| formula | symmetry | theory | result |
|---|---|---|---|
| Ge₄Si₂Ti₂W | C2 | r²SCAN | mean distance from Ge to its 10 nearest neighbours 2.719 Å; mean distance from Si to its 10 nearest neighbours 2.712 Å |
| Ba2SnGe5 | Amm2 | LDA | mean distance from Ge to its 10 nearest neighbours 3.088 Å |